Calculated properties

bare Ir(111), ordered monolayer of the alcohol C8H18O (R-OH → RO* + ½ H2, R = octyl), 4.49 molecules per nm², 2 per cell; rev-vdW-DF2 (remark: not checked against measurements); work function of the unfunctionalized surface: 5.79 eV
Be-Ge co-doped wurtzite GaN with 12.5% Be and 12.5% Ge on the cation sites, zero external stress, random alloy modelled by one Ga₃₆Be₆Ge₆N₄₈ SQS, no domain walls; DFT-PBEsol (remark: the same calculation in r2SCAN+rVV10 missed its lab check); d33 piezoelectric coefficient: 2.2 pm/V; d31 piezoelectric coefficient: -1.2 pm/V; d15 piezoelectric coefficient: -2.6 pm/V; piezoelectric strain coefficient d33,f of a laterally clamped film, along c: 1.66 pm/V
MoP in P-6m2, no. 187, diffusion of interstitial N; PBEsol on rescaled r2SCAN geometries (remark: not checked against measurements); 3D migration energy barrier E_m without zero-point correction: 2.30 eV; 3D diffusion barrier with r2SCAN zero-point correction: 2.25 eV
SiH₂I adsorbed on silicon-terminated IrSi(011) (lattice axes b < a < c) with a precoverage of 8.9 Cl per nm², slab cell with a surface area of 1.57 nm²; rev-vdW-DF2; sum of net atomic Bader charges over the adsorbate: 1.04 e; work-function difference between the surface with and without the adsorbate: -0.32 eV; maximum harmonic vibrational wavenumber of the adsorbate: 2186 cm^-1
clean Cu(111), C atom (in C2H5; bonded to 2 H and C, and to 2 Cu of the surface) of the adsorbed product of the step ZnEt* → Zn* + Et* (earlier: ZnEt2 dissociates at its bond to Et), coverage = 1.14/nm2; r2SCAN+rVV10 (remark: the product may have lower forms); shortest C–H bond: 1.10 Å; C-H bond length (max): 1.11 Å; r(C-C): 1.53 Å; minimum C–Cu bond distance to the substrate: 2.14 Å; maximum C–Cu bond distance to the substrate: 2.22 Å; perpendicular height above the outermost heavy atom of the adsorbate-free substrate: 1.9 Å
As₂Se₃ in C2/m, no. 12, Pd dopant on an As site, Wyckoff letter i, multiplicity 4, bonded to 3 Se, mean bond length 2.47 Å; DD-RSH-CAM (remark: a charge may not be stable; this method missed its lab check); lower end of the stable charge-state range: -3 e
HfCpCl3 adsorbed on Hf/N-terminated HfN(100); detailed balance with unit sticking on optB88-vdW//rev-vdW-DF2 (remark: the same calculation in rev-vdW-DF2 missed its lab check on binding energies); log10 of the rate constant for desorption in s⁻¹ at 200 °C: -19.3; log10 of the rate constant for desorption in s⁻¹ at 300 °C: -12.6; log10 of the rate constant for desorption in s⁻¹ at 400 °C: -8.0
hexagonal GaN, defect pair of an As dopant on a N site and a Ca dopant on a Ga site, energetically preferred configuration in each charge state; DFT-HSE06 (remark: not checked against measurements); charge-state transition level (2+/1+) referenced to the VBM: 0.54 eV; rate of change with pressure of E_T − E_V for the (+2/+1) level: 5 meV/GPa; pressure derivative of the (+2/+1) level depth below the conduction-band minimum: 33 meV/GPa
amorphous InZnO_x (In/Zn = 5/1), O atom (neighbours In at 2.01 Å (which has 6 O), In at 2.12 Å (6 O), In at 2.16 Å (5 O); 2.68 Å from the defect) at interstitial H (charge -1; as H on metal; nearest metals In at 1.8 Å, Zn at 1.9 Å, In at 2.8 Å, Zn at 2.9 Å and In at 2.9 Å); LAK ΔSCF on r2SCAN geometries (remark: not checked against measurements; a learned potential made the glass; usually not the lowest form at this charge; without the cell's charged background, about 0.2 eV higher per unit of positive charge); ΔE_B(O 1s) with respect to the pristine-film O average: -0.59 eV
O/Ru(0001) at θ = 1/4 ML, hcp hollow sites, (2×2), band of the antisymmetric C-H stretch of CH3 bonded to N (the lower in wavenumber of 2 such; 2 modes per cell) at the reacting site after the step SiMe3(NMe2) → SiMe3* + NMe2*, 1.0 nm² per periodic cell; r2SCAN+rVV10 (remark: not checked against measurements; the product may have lower forms); infrared band strength per cell for out-of-plane polarisation: 1.2 km/mol
IrO₂ in P4₂/mnm, no. 136, Pd dopant on an Ir site, chemical potentials bounded by the elemental phases or spontaneous vacancy formation, competing compounds not considered; DFT-r2SCAN (remark: not checked against measurements); defect formation energy of dissolved Pd, Ir-rich chemical potentials, bulk Pd reference: 1.48 eV; defect formation energy of dissolved Pd, O-rich chemical potentials, bulk Pd reference: -1.37 eV
Mo((CH₃)₃CN)2(N(CH₃)₂)2* → Mo((CH₃)₃CN)(N(CH₃)₂)2* + (CH₃)₃CN* on Mo(110) at an Al precoverage of 14.3 nm⁻², slab cell with a surface area of 1.75 nm²; RPBE//rev-vdW-DF2 (remark: the saddle has no imaginary mode on a rigid slab); transition-state energy referenced to the vapour-phase reactant: 1.80 eV; transition-state energy relative to that on the clean surface, both referenced to the gas phase: 2.02 eV